Within r²SCAN, the (101) surface of orthorhombic SrAl2C2 (strontium aluminum carbide) (space group Fddd, #70) is found to have an ionization energy of 3.14 eV. Within r²SCAN+rVV10, a monoclinic GeTeS(100) slab (space group P21/c, #14) is found to have an ionization energy of 5.70 eV.